GW (G0W0@PBEsol) gives iron arsenide (FeAs2) in No. 58 a calculated smallest direct gap of 0.643 eV.

DFT (LDA) predicts that NiAs-type NiTe has a calculated Eg of 0.00 eV.

EAM (force field) gives L11 PtCu in No. 166 (+1.5% uniaxial strain along [0001]) (remark: without LO-TO splitting) a top zone-centre optical mode of 234 1/cm.

vdW-DF-cx predicts that hafnium titanium niobium nitride (HfTi2NbN4) in No. 187 has a density of electronic states g(E) within roughly 0.2 eV on either side of the Fermi level of 0.426 states/eV per atom.

DFT (PBEsol) gives ordered In0.5Al0.5As0.5Sb0.5 in No. 156 (remark: without LO-TO splitting) a top zone-centre optical mode of 341 1/cm.

GLLB-SC predicts that CaCN2 in No. 166 (+1.6% biaxial strain in the (0001) plane, other dimensions held) has an electron effective mass m* of 0.63 m_0.

DFT (PBEsol) predicts that BAlN2 in No. 115 has a wavenumber of the lowest-lying optical phonon at the Brillouin zone centre (negative if imaginary) of 423.5 1/cm, a mean electronic dielectric constant ε∞ of 4.860, an average lattice thermal conductivity at 300 K of 117.2 W/(m K), a κL perpendicular to c at 300 K of 124.5 W/(m K), a κph ∥ c at 300 K of 102.5 W/(m K) and a κl,avg (300 K, no isotope scattering) of 120.0 W/(m K).

As measured, unstrained C (graphite, P63/mmc) has a bulk modulus of 33 GPa (298 K). rev-vdW-DF2 gives graphite (C) in No. 194 (+1.2% biaxial strain in the (0001) plane) a bulk elastic modulus of 144 GPa.